With DFT-r2SCAN, we obtain for the ScNb4C4 (310) surface (I4/m) a WF of 3.6 eV.

With r2SCAN+rVV10, we obtain for the Y2Rh3Al (01-15) surface (R-3m) a WF of 3.7 eV.

With DFT-r2SCAN, we obtain for the (110) surface of NiPt8 (I4/mmm) a WF of 5.6 eV.

With DFT-r2SCAN, we obtain for the YCoNi (103) surface (Imma) a WF of 3.3 eV.